- adsorbed CH₃C(CH₂)CH₂ on N/Ti-terminated TiN(100): rev-vdW-DF2 q_ads (Bader) -0.56 e, adsorption-induced work function change at a coverage of one adsorbate per 1.07 nm² 0.21 eV, highest harmonic vibrational frequency of the adsorbate 3082 cm^-1
- CHNH2 adsorbed on Si-terminated NbSi2(10-12): rev-vdW-DF2 (remark: the surface itself rearranges) q_ads (Bader) -0.97 e, adsorption-induced work function change at a coverage of one adsorbate per 1.53 nm² -0.41 eV, highest harmonic vibrational frequency of the adsorbate 3423 cm^-1
- tBuCOOH adsorbed on Co(0001), with a full layer of H in fcc hollows, intact molecule, surface coverage 1.19 nm^-2: r²SCAN+rVV10 adsorbate net charge from Bader analysis -0.02 e, work function shift upon adsorption -0.38 eV, absolute Hirshfeld spin moment of the adsorbate 0.00 μ_B
- (1,5-cyclooctadiene)dimethylplatinum adsorbed on hydroxylated α-Al2O3(0001), with 15.3 bridging OH per nm², intact molecule, surface coverage 0.73 nm^-2: r²SCAN+rVV10 adsorbate net charge from Bader analysis 0.01 e, vacuum energy level shift on adsorption -0.32 eV
- Mo(NH₃)(CO)₃(ads) on β-Mo₂N(001) (Mo/N-term.): rev-vdW-DF2 q_ads (Bader) -2.03 e, adsorption-induced work function change at a coverage of one adsorbate per 1.08 nm² -0.79 eV, highest harmonic vibrational frequency of the adsorbate 3446 cm^-1
- CHNH adsorbed on Ru(10-15): rev-vdW-DF2 q_ads (Bader) -0.69 e, adsorption-induced work function change at a coverage of one adsorbate per 1.35 nm² -0.30 eV, highest harmonic vibrational frequency of the adsorbate 3330 cm^-1
- adsorbed Mo(CO)₂ on Mo(110) with preadsorbed O at 11.4 atoms/nm², periodic surface cell of 1.75 square nanometres: rev-vdW-DF2 (remark: the layer has a lower arrangement that the search missed) q_ads (Bader) 0.05 e, adsorbate-induced work function change -0.29 eV, highest harmonic vibrational frequency of the adsorbate 1965 cm^-1
- SiH₂ on a (2×2)-O overlayer at fcc hollows on Ir(111), θ_O = 1/4 ML, intact molecule, surface coverage 0.98 nm^-2: r²SCAN+rVV10 (remark: at best metastable, as a reacted form is lower in r2SCAN+rVV10; a bond of the surface opens) adsorbate net charge from Bader analysis 1.37 e, work function shift upon adsorption -0.09 eV
- Ta(OMe)5 adsorbed on α-cristobalite SiO2(101) with 4.9 single silanols per nm², intact molecule, surface coverage 0.61 nm^-2: r²SCAN+rVV10 adsorbate net charge from Bader analysis 0.03 e, vacuum energy level shift on adsorption -0.31 eV
- atomic H adsorbed on Al/Ni-terminated NiAl(110) precovered with 7.5 Al(CH3) per nm², 0.94 nm² cell: rev-vdW-DF2 q_ads (Bader) -0.33 e, adsorbate-induced work function change -0.02 eV, highest harmonic vibrational frequency of the adsorbate 1118 cm^-1
- AlMe2Cl adsorbed on GaN(0001), with H on three in four of the top Ga atoms, intact molecule, surface coverage 0.95 nm^-2: r²SCAN+rVV10 (remark: the slab has an unscreened polarization field; a bond of the surface opens) adsorbate net charge from Bader analysis 0.24 e, vacuum energy level shift on adsorption -0.86 eV
- Ta(NMe2)5 adsorbed on bare bixbyite In2O3(111), intact molecule, surface coverage 0.56 nm^-2: r²SCAN+rVV10 (remark: partly dissociated, with a bond stretched by over 18%) adsorbate net charge from Bader analysis 0.16 e, vacuum energy level shift on adsorption -0.97 eV
- Zr(NEtMe)4 adsorbed on bare Ge(100), with buckled dimers (p(2×2)), intact molecule, surface coverage 0.39 nm^-2: r²SCAN+rVV10 adsorbate net charge from Bader analysis 0.13 e, vacuum energy level shift on adsorption -0.92 eV
- SiCl4 adsorbed on bare rutile GeO2(110), coverage 0.93 per nm², intact: r²SCAN+rVV10 (remark: at best metastable, as a reacted form is lower in r2SCAN+rVV10) adsorbate net charge from Bader analysis 0.08 e, vacuum energy level shift on adsorption -0.68 eV
- SiMe3(OMe) adsorbed on Si(100)-(2×1), with one Cl on each dimer atom, intact molecule, surface coverage 0.85 nm^-2: r²SCAN+rVV10 adsorbate net charge from Bader analysis 0.01 e, vacuum energy level shift on adsorption -0.28 eV
- SiH4 adsorbed on bare ZrN(100), coverage 0.73 per nm², intact: r²SCAN+rVV10 (remark: the program warned about an electronic state) adsorbate net charge from Bader analysis -0.05 e, work function shift upon adsorption 0.27 eV